{"formula": "bare monoclinic HfO2(001)", "case": "surface Hf atom (bonded to 4 O, and to 2 O of the adsorbate; 0.8 Å below the adsorbate-free surface's top heavy atom) beside intact adsorbed CoCp(CO)2, coverage 0.95 per nm²", "xc": "PBEsol ΔSCF on r²SCAN+rVV10 geometries", "remark": "its lab check passed, but had no case like this; the surface is metastable, as it has a lower form; a bond of the surface opens; less sure, as electrons probably drifted into a level that the hole pulls down; less sure for a transition metal in a compound", "core-level Hf 4f7/2 binding-energy shift (relative to the substrate's own line) [eV]": -0.07}